Compound & Symmetry & Case & Method & Remark & Result \\
\hline
diffusion of the pair of substitutional S and a vacancy on Al sites along the Σ5 (310)[001] symmetric tilt grain boundary in CsCl-type RuAl & - & - & RPBE & not checked against measurements; a lower path may exist & barrier height for diffusive migration along [001] 1.71 eV \\
HfF4(100) slab & - & ligand transfer F* + Sn(acac)2 → acac* + SnF(acac), which hands acac to a top Hf atom (originally bonded to 6 F), 1.52 nm² cell & rev-vdW-DF2//r2SCAN+rVV10 & r2SCAN+rVV10 missed its lab check on barriers; a lower path may exist; no saddle was found & activation energy from the adsorbed state 0.46 eV \\
TiSi2 & No. 63 & freestanding 4.28 nm (010) film, 31 atomic layers, both faces Si-terminated and cut 1.99 Å above the next Ti layer & PBEsol on rescaled r2SCAN geometries & this method missed its lab check on elements' work functions & work function 5.18 eV \\
thermal ALD of ZrAl3 on Al-terminated D023 ZrAl3(110) by sequential exposure to ZrI4, AlCl3 and H2 & - & doses: 10 Pa for 2 s then 100 Pa for 10 s then 100 Pa for 10 s, with 5 s purges & a mean-field microkinetic model on RPBE//rev-vdW-DF2 (worse than guessing on published processes) & this model missed its lab check; etching; that may be false, as this functional puts deposition too far uphill; the amount may depend on the film's assumed reach & net number of Al atoms deposited per unit area per cycle at 300 °C -11 atoms/nm²; net number of Zr atoms deposited per unit area per cycle at 300 °C -3.8 atoms/nm²; net number of Al atoms deposited per unit area per cycle at 400 °C -11 atoms/nm²; net number of Zr atoms deposited per unit area per cycle at 400 °C -3.8 atoms/nm² \\
SiO2 on Si(110) & - & Si atom (bonded to 3 Si at 2.35 to 2.41 Å; 2.1 Å from the defect's centre; 8.7 Å into the Si from the interface) at a Si vacancy (charge -1; spin moment 1 μB; 8.6 Å into the Si from the interface) in a stack & PBEsol ΔSCF on HSE06 geometries & atoms' shifts narrowly missed their lab check; one small model of the interface; the mean of any spin-split line; the frozen core made Si's shifts 12% too large in test molecules & Si 2p core-level shift relative to the same atom in the defect-free structure -0.83 eV \\
atomic F on the Al-terminated γ-TiAl(110) surface & - & indices of the four-atom cell, the most weakly bound atom of an adsorbed layer of 10.2 F atoms/nm² (7 per cell), with the others left on the surface, most stable site & rev-vdW-DF2 & - & lowest of the three F normal-mode frequencies in a rigid host 128 cm-1; frequency ν of the second stiffest of the three localized F modes with the host held fixed 252 cm-1; highest of three vibrational eigenfrequencies with only the F atom free to move 405 cm-1 \\
gaseous Al(OSiH3) & - & name: (siloxo)aluminium & binary-encounter-Bethe (BEB) theory on G0W0 levels//ωB97X-D3(BJ) & not checked against measurements & total ionization cross section at an incident electron energy of 10 eV 0.218 Å²; total ionization cross section at an incident electron energy of 12 eV 0.814 Å²; total ionization cross section at an incident electron energy of 15 eV 2.17 Å²; total ionization cross section at an incident electron energy of 20 eV 4.44 Å²; total ionization cross section at an incident electron energy of 30 eV 7.22 Å²; total ionization cross section at an incident electron energy of 50 eV 9.04 Å² \\
amorphous gallium-zinc oxide (1:2 Ga:Zn) & - & O atom (bonded to 1 Ga and 3 Zn; 3.94 Å from the defect) at interstitial H (charge -1; as a hydroxyl; nearest metals Ga at 2.3 Å, Ga at 2.5 Å, Ga at 2.5 Å, Zn at 3.0 Å and Zn at 3.5 Å) & r²SCAN & such values missed their lab check; a learned potential made the glass; metals trap two of the electrons, and in HSE06 such forms are almost never as stable as charge +1 & ¹⁷O C_Q -2.73 MHz; η (EFG) 0.04 \\
SiMe4 adsorbed on bare β-Si3N4(0001) & - & coverage 0.67 per nm², reacted: split into SiC4H9 (on Si) and 3 × H (on N), 3 C-H bonds opened & r2SCAN+rVV10 & not checked against measurements; the surface is metastable, as it has a lower form; other products may be lower & reactive adsorption energy relative to the gas-phase molecule (negative = exothermic) -7.72 eV \\
wet-etch step in which aqueous HF cleaves the Si-H bond on silicon (modeled as the cluster Si(SiH3)3-H) & - & 4 further explicit waters, etchant at 1 mol/L, associative path & B3LYP-D4/C-PCM & this method missed its lab check & free-energy increase ΔG at 25 °C between the two states identified by ωB97M-V as setting the barrier 107.1 kJ mol⁻¹ \\
gaseous Si(OtBu)3 & - & name: tris(tert-butoxo)silicon & G0W0@ωB97X-D3(BJ)//ωB97X-D3(BJ) & not checked against measurements & IE of occupied level 1, numbered from the top with degenerate levels merged 7.3 eV; IE of occupied level 2, numbered from the top with degenerate levels merged 10.3 eV; IE of occupied level 3, numbered from the top with degenerate levels merged 10.6 eV; IE of occupied level 4, numbered from the top with degenerate levels merged 10.9 eV; IE of occupied level 5, numbered from the top with degenerate levels merged 11.0 eV; IE of occupied level 6, numbered from the top with degenerate levels merged 11.1 eV \\
HF/GeO2(110) (rutile, 5.6 molecules nm⁻² adsorbed on the clean surface) & - & reaction HF(g) → HF(surface, split or whole), 1.07 nm² cell & r2SCAN+rVV10 & not checked against measurements; sensitive to the slab's thickness & avg. reaction energy, zero to current coverage -1.68 eV; mean energy change of the reaction on going from 3.7 nm⁻² to this coverage -1.46 eV \\
initially bare TiN(100), then modified (N replaced by O: 2.8 per nm²) & - & recoil ejection of Ti from the surface, kick along the outward normal to the Ti atom, which has 3 Ti-N and 2 Ti-O bonds to the surface and lies 0.22 Å below the highest atom, 0.71 nm² cell at 0 K, one trajectory after a recoil of 8.224 eV & r2SCAN molecular dynamics & - & kinetic energy of Ti along the surface normal at t = 9.3 fs 7.31 eV; kinetic energy of Ti along the surface normal at t = 19.67 fs 5.85 eV; kinetic energy of Ti along the surface normal at t = 29.48 fs 4.33 eV; kinetic energy of Ti along the surface normal at t = 43.69 fs 2.70 eV; kinetic energy of Ti along the surface normal at t = 60.44 fs 1.68 eV; kinetic energy of Ti along the surface normal at t = 82.9 fs 1.13 eV \\
GeSe2 (amorphous) & - & reaction Ge-Se + HF → Ge-F + H-Se of one molecule with one Ge-Se bond, at one 2.41 Å bond picked as typical, with the attacked Ge bonded to 4 Se, and the leaving Se to 2 Ge at an angle of 103° to the bond & transition-state theory on r2SCAN+rVV10 & not checked against measurements; a learned potential made the glass; rough, as the saddle's unstable mode wasn't resolved; a higher saddle may lie on the way; no tunnelling or back reaction & log₁₀ A (pre-exponential factor A in s⁻¹, with zero-point correction, 25 °C) 13.3; lg k at 400 °C (rate constant k in s⁻¹, reactant molecule already beside the bond) 3.4; log₁₀ A (pre-exponential factor A in s⁻¹, with zero-point correction, 400 °C) 12.7; lg k at 900 °C (rate constant k in s⁻¹, reactant molecule already beside the bond) 7.2; log₁₀ A (pre-exponential factor A in s⁻¹, with zero-point correction, 900 °C) 12.6 \\
NiSi & No. 62 & Be diffusion by exchange with a vacancy, on Si's site, paired with a vacancy of Si, axes b < a < c & r²SCAN & - & QB(Be, TS) from Bader charge analysis 1.53 e; m_Be at the TS 0 μ_B; relaxation volume ΔV_rel at the transition state -5.2 Å^3; d_min(Be-Ni) at the TS 2.05 Å; d_min(Be-Si) at the TS 2.15 Å \\
4H-SiC & No. 186 & S incorporated on the C sublattice paired with vanadium incorporated on the Si sublattice, 4H polytype, charge 0, spin 3/2, on the quasi-cubic site of C and the quasi-cubic site of Si, about Cs symmetry & HSE & - & spin population summed over all C atoms 0.27 electrons; spin population summed over all S atoms 0.07 electrons; spin population summed over all Si atoms 0.39 electrons; spin population summed over all V atoms 2.27 electrons \\